Calculated properties

## (0001) surface of β-Si$_{3}$N$_{4}$ with NH$_{2}$ and NH coverages of 6.0 and 6.0 nm⁻², I atom (in I3Si; bonded to Si; one of 3 alike) of the adsorbed product of the step N-H* + SiI4 → N-SiI3* + HI, surface concentration Γ = 0.67 nm⁻²
r2SCAN ΔSCF on r2SCAN+rVV10 geometries results
remark: its lab check passed, but had no case like this; the product may have lower forms
E$_{B}$(I 3d5/2) (adsorbate-free surface E$_{vac}$ = 0, calibrated to one experimental line): 624.59 eV